AlCo2Si2 (No. 164) was studied in r²SCAN+rVV10+SOC, where its density of states within about 0.4 eV of the Fermi energy equals 0.320 states/eV per atom.